DFT results

rev-vdW-DF2 gives Cu-doped Pt(111) (one substitutional Cu in the topmost layer) (remark: this method missed its lab check on pure metals) an energy to replace one platinum atom with copper using the elemental solids as reservoirs of -0.16 eV and a segregation energy E_seg with respect to the same type of site at a depth of 4.6 Å (negative if this site is favoured) of 0.32 eV.